First-principles data

[ωB97M-V//r2SCAN+rVV10] SiPh(OMe)3 adsorbed on amorphous SiO2 with 4.1 F per nm², coverage 0.69 per nm², intact (remark: not checked against measurements; one small patch, and a learned potential made the glass; the surface is metastable, as it has a lower form): adsorption energy, defined as E(adsorbate/surface) − E(surface) − E(free adsorbate) = -0.98 eV